[PBEsol on rescaled r2SCAN geometries] cubic W in Im3̄m, bound vacancy–iodine pair, equilibrium vacancies, 1 bar I2, compound formation excluded (remark: not checked against measurements): log₁₀ ceq (dissolved I atoms per host atom, T = 100 °C) = -63.3, log₁₀ ceq (dissolved I atoms per host atom, T = 400 °C) = -37.3, log₁₀ ceq (dissolved I atoms per host atom, T = 800 °C) = -25.1